Calculated properties

Ba3Mg2Zn (P4/mmm) by r2SCAN meta-GGA => lattice constant a 4.193 Å, lattice constant c 13.30 Å
Ca1 Ge1 In1 (#194), neutral indium monovacancy (V$_{In}$), 36-atom cell, from the pure elements by HSE06 hybrid DFT (remark: doubtful: it includes the strain energy of another functional's geometry) => defect formation energy 0.44 eV